Computed values

[DFT (r2SCAN)] HfN (hafnium nitride) (space group #225), unsupported nanowire of diameter 0.76 nm with its axis along [100], made, 18 atoms per repeat, as Hf9N9, 300 K, current along the wire (remark: not checked against measurements): ballistic conductance (Fermi level shifted by -0.2 eV) = 5.04 G₀, ballistic conductance (Fermi level shifted by -0.1 eV) = 5.67 G₀, ballistic conductance (Fermi level shifted by +0.1 eV) = 7.59 G₀, ballistic conductance (Fermi level shifted by +0.2 eV) = 9.55 G₀